Simulation summary

At the LAK on r2SCAN geometries level, an O atom (of a hydroxyl; neighbours Zn at 2.03 Å (which has 4 O), In at 2.28 Å (5 O), In at 2.28 Å (5 O); H at 0.986 Å; 0.99 Å from the defect) at an O vacancy holding two H (charge 0; as one H on metal and a hydroxyl; the missing O was bonded to 2 In and 1 Ga; nearest metals Ga at 1.9 Å, In at 2.3 Å, In at 2.5 Å, Zn at 3.2 Å and Zn at 3.8 Å) in amorphous In-Ga-Zn oxide (In:Ga:Zn = 5:1:6) (remark: such values missed their lab check; a learned potential made the glass; it may ionize in a larger cell) shows a ¹⁷O QCC (C_Q) of -5.23 MHz and an EFG asymmetry parameter η of 0.12. At the LAK on r2SCAN geometries level, an O atom (bonded to 3 In and 1 Ga; 3.20 Å from the defect) at an O vacancy (charge 0; the missing O was bonded to 2 In and 1 Ga; nearest metals In at 1.9 Å, In at 2.1 Å, Ga at 2.2 Å, In at 3.6 Å and In at 3.6 Å) in non-crystalline In-Ga oxide of metal composition In:Ga = 2:1 (remark: such values missed their lab check; a learned potential made the glass; it may ionize in a larger cell) shows a ¹⁷O QCC (C_Q) of 2.01 MHz. According to LAK on r2SCAN geometries, an O atom (bonded to 3 Ga; 3.31 Å from the defect) at interstitial H (charge +1; as a hydroxyl; nearest metals Ga at 2.3 Å, Ga at 2.3 Å, Ga at 2.5 Å, Ga at 3.3 Å and Ga at 3.3 Å) in non-crystalline Ga-Zn oxide of metal composition Ga:Zn = 5:1 (remark: such values missed their lab check; a learned potential made the glass) has a ¹⁷O QCC (C_Q) of 4.33 MHz. According to HSE06 on r2SCAN geometries, an O atom (bonded to 1 In and 3 Zn; 3.36 Å from the defect) at interstitial H (charge +1; as a hydroxyl; nearest metals Zn at 2.4 Å, Zn at 2.4 Å, Zn at 2.6 Å, In at 2.6 Å and In at 2.9 Å) in non-crystalline In-Zn oxide of metal composition In:Zn = 1:3 (remark: such values missed their lab check; a learned potential made the glass) has a ¹⁷O QCC (C_Q) of -1.59 MHz. According to LAK on r2SCAN geometries, an O atom (of a hydroxyl; neighbours In at 2.14 Å (which has 6 O), In at 2.25 Å (6 O), In at 2.30 Å (6 O); H at 0.989 Å; 0.99 Å from the defect) at interstitial H (charge +1; as a hydroxyl; nearest metals In at 2.4 Å, In at 2.6 Å, In at 2.7 Å, In at 2.8 Å and In at 3.1 Å) in amorphous mixed oxide of indium, gallium and zinc in the atomic proportions 10:1:1 (remark: such values missed their lab check; a learned potential made the glass; the sign means little, as η is near 1) has a ¹⁷O QCC (C_Q) of -5.23 MHz and an EFG asymmetry parameter η of 0.91. According to DFT (r2SCAN), an O atom (bonded to 3 In at 2.08 to 2.17 Å) in non-crystalline In-Zn oxide of metal composition In:Zn = 2:1 (quenched, defect-free, sample ID 7) (remark: such values missed their lab check; a learned potential made the glass) has a ¹⁷O QCC (C_Q) of 5.55 MHz and an EFG asymmetry parameter η of 0.52. According to HSE06 on r2SCAN geometries, an O atom (bonded to 1 Ga and 2 Zn; 3.85 Å from the defect) at an O vacancy holding two H (charge 0; as two H on metals; the missing O was bonded to 1 Ga and 3 Zn; nearest metals Ga at 1.7 Å, Zn at 2.2 Å, Zn at 2.4 Å, Zn at 2.5 Å and Zn at 3.3 Å) in non-crystalline Ga-Zn oxide of metal composition Ga:Zn = 1:2 (remark: such values missed their lab check; a learned potential made the glass; includes a lasting rearrangement of the glass) has a ¹⁷O QCC (C_Q) of 5.37 MHz. At the LAK on r2SCAN geometries level, an O atom (bonded to 1 In, 1 Ga and 1 Zn; 3.33 Å from the defect) at interstitial H (charge -1; as H on metal; nearest metals In at 1.8 Å, In at 2.2 Å, Ga at 3.0 Å, Zn at 3.6 Å and In at 3.7 Å) in amorphous mixed oxide of indium, gallium and zinc in the atomic proportions 3:2:1 (remark: such values missed their lab check; a learned potential made the glass; usually not the lowest form at this charge; includes a lasting rearrangement of the glass) shows a ¹⁷O QCC (C_Q) of 5.66 MHz. At the LAK on r2SCAN geometries level, an O atom (bonded to 1 In and 3 Zn; 2.64 Å from the defect) at an O vacancy (charge +2; the missing O was bonded to 1 In, 1 Ga and 2 Zn; nearest metals Zn at 2.2 Å, Ga at 2.3 Å, Zn at 2.4 Å, In at 2.6 Å and Zn at 3.4 Å) in amorphous mixed oxide of indium, gallium and zinc in the atomic proportions 2:1:3 (remark: such values missed their lab check; a learned potential made the glass) shows a ¹⁷O QCC (C_Q) of 2.84 MHz. According to HSE06 on r2SCAN geometries, an O atom (bonded to 1 Ga and 2 Zn at 1.88 to 1.92 Å) in non-crystalline Ga-Zn oxide of metal composition Ga:Zn = 1:1 (quenched, defect-free, sample ID 6) (remark: such values missed their lab check; a learned potential made the glass) has a ¹⁷O QCC (C_Q) of 4.41 MHz. At the LAK on r2SCAN geometries level, an O atom (bonded to 3 Ga; 1.91 Å from the defect) at an O vacancy (charge +2; the missing O was bonded to 1 In and 2 Ga; nearest metals Ga at 2.1 Å, Ga at 2.2 Å, In at 2.9 Å, In at 3.3 Å and Ga at 3.4 Å) in non-crystalline In-Ga oxide of metal composition In:Ga = 1:2 (remark: such values missed their lab check; a learned potential made the glass) shows a ¹⁷O QCC (C_Q) of -3.10 MHz. According to HSE06 on r2SCAN geometries, an O atom (bonded to 4 Zn; 2.86 Å from the defect) at an O vacancy with one H 3.8 Å away (charge -1; as H on metal; the missing O was bonded to 1 In, 1 Ga and 2 Zn; the metals nearest to the vacant site are Zn at 1.6 Å, In at 1.6 Å, Zn at 2.1 Å, Zn at 2.4 Å and Ga at 2.9 Å) in amorphous In-Ga-Zn oxide (In:Ga:Zn = 1:1:4) (remark: such values missed their lab check; a learned potential made the glass; it may ionize in a larger cell; metals trap two of the electrons, and in HSE06 such forms are almost never as stable as charge +1) has a ¹⁷O QCC (C_Q) of -2.57 MHz. According to HSE06 on r2SCAN geometries, an O atom (bonded to 4 In at 2.13 to 2.53 Å) in non-crystalline In-Zn oxide of metal composition In:Zn = 1:2 (quenched, defect-free, sample ID 3) (remark: such values missed their lab check; a learned potential made the glass) has a ¹⁷O QCC (C_Q) of 2.51 MHz. At the DFT (r2SCAN) level, an O atom (bonded to 2 In and 1 Ga; 2.38 Å from the defect) at interstitial H (charge -1; as H on metal; nearest metals Ga at 1.7 Å, In at 1.8 Å, Ga at 2.7 Å, In at 3.1 Å and Ga at 3.3 Å) in non-crystalline In-Ga oxide of metal composition In:Ga = 1:1 (remark: such values missed their lab check; a learned potential made the glass; usually not the lowest form at this charge; includes a lasting rearrangement of the glass) shows a ¹⁷O QCC (C_Q) of 4.90 MHz and an EFG asymmetry parameter η of 0.55. According to DFT (r2SCAN), an O atom (bonded to 3 Zn at 1.91 to 1.96 Å) in non-crystalline Ga-Zn oxide of metal composition Ga:Zn = 1:5 (quenched, defect-free, sample ID 4) (remark: such values missed their lab check; a learned potential made the glass) has a ¹⁷O QCC (C_Q) of 3.76 MHz and an EFG asymmetry parameter η of 0.62. At the DFT (r2SCAN) level, an O atom (neighbours Ga at 1.95 Å (which has 4 O), Ga at 2.02 Å (5 O), Zn at 2.03 Å (4 O), Ga at 2.09 Å (5 O); 2.08 Å from the defect) at an O vacancy holding one H (charge -1; as H on metal; the missing O was bonded to 1 In, 1 Ga and 2 Zn; nearest metals Zn at 1.9 Å, Zn at 2.0 Å, Ga at 2.2 Å, In at 2.2 Å and Ga at 3.4 Å) in amorphous In-Ga-Zn oxide (In:Ga:Zn = 1:4:1) (remark: such values missed their lab check; a learned potential made the glass; metals trap two of the electrons, and in HSE06 such forms are almost never as stable as charge +1; includes a lasting rearrangement of the glass) shows a ¹⁷O QCC (C_Q) of 1.82 MHz and an EFG asymmetry parameter η of 0.30.